HISS predicts that tetragonal niobium arsenide (space group I4_1md) (biaxially strained by +2% in the (110) plane) has an energy difference ΔE with respect to the unstrained lattice of 17.95 meV per atom and a direction-averaged in-plane stress σ_ip (positive for tension) of 8.030 GPa.

SevenNet-l3i5 (machine-learned potential) gives hexagonal Mo2Ru3Ni (space group P-6m2) (shear strain of +4.5% between the [11-20] and [1-100] directions) an energy difference ΔE with respect to the unstrained lattice of 3.227 meV per atom and a shear stress component of 1.659 GPa.

rigid-ion Morse (force field) gives rhombohedral ScZnAlO4 (space group R3m) (ε_[0001] = +2.4%, uniaxial) an energy difference ΔE with respect to the unstrained lattice of 3.574 meV per atom and a uniaxial stress (tension positive) of 4.551 GPa.

PET-OMat-S (machine-learned potential) gives orthorhombic Zr2Co2Ag (space group Immm) (biaxially strained by -1.5% in the (001) plane) an energy difference ΔE with respect to the unstrained lattice of 4.668 meV per atom and a direction-averaged in-plane stress σ_ip (positive for tension) of -3.053 GPa.

r²SCAN gives rhombohedral In5NP4 (space group R3m) (ε_[0001] = +1.5%, uniaxial) an energy difference ΔE with respect to the unstrained lattice of 2.001 meV per atom and a uniaxial stress (tension positive) of 1.826 GPa.

r²SCAN gives cubic TaIrSi (space group F-43m) (ε_[111] = -4.5%, uniaxial) an energy difference ΔE with respect to the unstrained lattice of 35.05 meV per atom and a uniaxial stress (tension positive) of -14.44 GPa.

rigid-ion Morse (force field) gives rock-salt ZnO (space group Fm-3m) (+1% uniaxial strain along [001]) an energy difference ΔE with respect to the unstrained lattice of 0.687 meV per atom and a uniaxial stress (tension positive) of 2.374 GPa.

MACE-MPA-0+D3(BJ) (machine-learned potential) gives Ag2CdSiS4 (space group Pmn21) (-2.4% biaxial strain in the (010) plane) an energy difference ΔE with respect to the unstrained lattice of 4.170 meV per atom and a direction-averaged in-plane stress σ_ip (positive for tension) of -1.242 GPa.

PBEsol predicts that orthorhombic Fr2CuAgTiS4 (space group C222) (under uniaxial strain of +2% in the [010] direction, other dimensions fixed) has an energy difference ΔE with respect to the unstrained lattice of 1.604 meV per atom and a uniaxial stress (tension positive) of 0.975 GPa.

MACE-MPA-0 (machine-learned potential) predicts that orthorhombic magnesium silicon nitride (space group Pna2_1) (ε_[100] = -2.4%, uniaxial) has an energy difference ΔE with respect to the unstrained lattice of 4.504 meV per atom and a uniaxial stress (tension positive) of -5.436 GPa.

PET-MAD-S 1.6 (machine-learned potential) predicts that monoclinic CuPb2As3 (space group Cc) (biaxially strained by +1.5% in the (010) plane) has an energy difference ΔE with respect to the unstrained lattice of 3.287 meV per atom and a direction-averaged in-plane stress σ_ip (positive for tension) of 1.253 GPa.

optB86b-vdW predicts that orthorhombic ordered Ga0.5Al0.5BN2 (space group Amm2) (biaxially strained by -1.5% in the (001) plane) has an energy difference ΔE with respect to the unstrained lattice of 5.918 meV per atom and a direction-averaged in-plane stress σ_ip (positive for tension) of -7.471 GPa.

PET-MAD-S 1.6 (machine-learned potential) predicts that monoclinic PbCdSn2Se4 (space group P2/m) (under uniaxial strain of +1.5% in the [100] direction, other dimensions fixed) has an energy difference ΔE with respect to the unstrained lattice of 1.463 meV per atom and a uniaxial stress (tension positive) of 1.147 GPa.

r²SCAN predicts that tetragonal SnSi2 (space group I4_1/amd) (biaxially strained by -0.8% in the (110) plane) has an energy difference ΔE with respect to the unstrained lattice of 1.329 meV per atom and a direction-averaged in-plane stress σ_ip (positive for tension) of -1.091 GPa.

PET-MAD-S 1.6 (machine-learned potential) gives wurtzite aluminum antimonide (-2.25% biaxial (0001) strain at constant perpendicular cell length) an energy difference ΔE with respect to the unstrained lattice of 12.52 meV per atom and a direction-averaged in-plane stress σ_ip (positive for tension) of -3.144 GPa.

PET-MAD-S 1.6+D3(BJ) (machine-learned potential) predicts that Cd3Hg2Zn3S8 (space group P3m1) (-1% biaxial strain in the (0001) plane) has an energy difference ΔE with respect to the unstrained lattice of 1.433 meV per atom and a direction-averaged in-plane stress σ_ip (positive for tension) of -1.010 GPa.